{"compound": "TiP2", "space_group": "P4/nmm", "measured": "TiP2 (phase not stated): density = 4.272 g/cm³ (X-ray)", "method": "r²SCAN", "crystal density [g/cm³]": 4.26, "energy relative to competing phases [meV per atom]": 46, "cohesive energy of the solid [eV/atom]": 4.66, "density of states at the Fermi energy [per eV per atom]": 0.40}
{"compound": "Cs2SrHfO4", "space_group": "Pc", "method": "r²SCAN", "crystal density [g/cm³]": 5.06, "energy relative to competing phases [meV per atom]": 58, "cohesive energy of the solid [eV/atom]": 5.32}